Calculated properties

cubic BAs in F-43m, vacancy of As next to interstitial H, charge +1, C3v symmetry by PBEsol at r²SCAN's lattice -> H-B bond distance at the defect in the 64-site cell with one k-point 1.223 angstrom